First-principles data

TaO3 (tantalum trioxide) (#221) by DFT (r2SCAN) → density of states N(E) averaged over approximately EF ± 0.4 eV 0.704 states/eV per atom
C4H3OsO4P (#9), constrained to the C4H3FeO4P lattice by r2SCAN+rVV10 → average electron effective mass 2.70 m₀
Rb2TeCl6 (rubidium hexachlorotellurate) (#225), constrained to the Rb2TeBr6 lattice by r2SCAN0 → calculated minimum direct energy gap 4.654 eV
Ru2Co2Ni3 (Cmmm) by DFT (r2SCAN) → calculated band-gap energy 0.00 eV
CoRhIrV (#47), under an applied pressure of 4 GPa by DFT (LDA) → average volume per atom 12.1 Å³/atom
Hf2TlC (P63/mmc), +3% uniaxial strain along [0001] by HSE12s → density of states N(E) averaged over approximately EF ± 0.2 eV 0.180 states/eV per atom
Mn2LaBaS5 (#123) by DFT (LDA) → magnetic moment 0.71 μ_B/atom
Bi3AgAs2Te2 (#115) by DFT (PBEsol) → density of states N(E) averaged over approximately EF ± 0.2 eV 0.349 states/eV per atom
Al3GaTlO8 (#8) by MACE-MPA-0 (machine-learned potential) → G_Hill 38.37 GPa, E_Hill 104.0 GPa, Poisson's ratio νH in the Hill approximation 0.355, polycrystalline longitudinal sound velocity 5.473 km/s, aggregate shear-wave velocity VS 2.597 km/s, Debye temperature from elastic constants 393.0 K
Cu2SiSe2S (Cmc21) by hybrid DFT (HSE06) → average volume per atom 19.8 Å³/atom
NbSe2Cl2, two-dimensional structure, uniaxial strain of +2% in the sheet plane, transverse to the shortest primitive vector by DFT (PBEsol) → ionisation energy 5.19 eV
alpha-CV2, +2% [100] uniaxial strain, lateral dimensions fixed by PET-OMAD-S (machine-learned potential) → strain energy Es 4.781 meV per atom, uniaxial normal stress (compression negative) 7.058 GPa
AuCuIn2Si4 (P3m1) by BEEF-vdW → average volume per atom 20.0 Å³/atom
InNi2Cu (#119), constrained to the PtNi2In lattice by DFT (PBEsol) → density of states N(E) averaged over approximately EF ± 0.2 eV 0.635 states/eV per atom, mean Fermi velocity ⟨vF⟩ 4.590 10⁵ m/s, largest single-site spin moment (m_max) 0.000 Bohr magnetons
Cd3SbBr3 (#6), constrained to the Cd3SbI3 lattice by DFT (r2SCAN) → Debye temperature from elastic constants 122.4 K
ordered YSc0.5Ga0.5N2 (#5) by DFT (LDA) (remark: doubtful: it includes the strain energy of another functional's geometry) → formation energy -1.80 eV/atom